Calculated properties

## monoclinic Ni2Co3Cu3Al2 in Pm, #6
DFT-r2SCAN results
remark: doubtful: the result may have an error that comes from the set-up or the analysis
average distance from the Co site to its first coordination shell: 2.603 Å

## monoclinic Nb2CrMn3Co6 in C2/m, #12
DFT-PBEsol results
average distance from the Co site to its first coordination shell: 2.644 Å